Simulation summary

According to DFT-r2SCAN, Rh3IrZn2 in P4/mmm has a volume of 14 Å³/atom. According to r2SCAN+rVV10, CaLa5Te6 in C2/m, No. 12 has a volume of 33 Å³/atom. According to r2SCAN+rVV10, Cl8Pb2U in C2/m, No. 12 has a volume of 30 Å³/atom. According to DFT-r2SCAN, Ge2SiSr2Zn in P6_3/mmc, No. 194 has a volume of 24 Å³/atom. At the DFT-r2SCAN level, BC2Ta3 in I4/mmm, No. 139 shows a volume of 11 Å³/atom. At the r2SCAN+rVV10 level, AgBa12Pt5 in C2/m, No. 12 shows a volume of 45 Å³/atom. At the DFT-r2SCAN level, Al4CuLa2Rh3 in P-4m2, No. 115 shows a volume of 19 Å³/atom. At the r2SCAN+rVV10 level, Cs2PtSb2 in Cmcm, No. 63 shows a volume of 38 Å³/atom. According to DFT-r2SCAN, Sc8As4Se3 in C2/m has a volume of 21 Å³/atom. At the DFT-r2SCAN level, Al2Ca2MgO12Si3 in P-1, No. 2 shows a volume of 11 Å³/atom. According to DFT-r2SCAN, CGaMnTa in P-3m1, No. 164 has a volume of 13 Å³/atom. At the DFT-r2SCAN level, K4O9Si3Sr in Ama2, No. 40 shows a volume of 15 Å³/atom.